[LC-ωPBE-D3(BJ)/SMD//B3LYP-D4 with no outer waters] reaction of [Ge(OH)5]⁻ with C3H6O3 in water to give [Ge(C3H4O3)(OH)3]⁻ and 2 H2O, ligand, in any protonation state: L-lactate (remark: not checked against measurements, and ωB97M-V/SMD's mean absolute error on binding constants is 9.3 log units): log10 of the equilibrium constant at 25 °C = 12.3
[PBE0-D3(BJ)/SMD//B3LYP-D4 with no outer waters] aqueous ligand substitution [Pt(OH)4(H2O)2] + C6H5N3 → [Pt(C6H5N3)(OH)4(H2O)] + H2O, ligand, in any protonation state: benzotriazole (remark: not checked against measurements, and ωB97M-V/SMD's mean absolute error on binding constants is 9.3 log units): log10 of the equilibrium constant at 25 °C = 7.4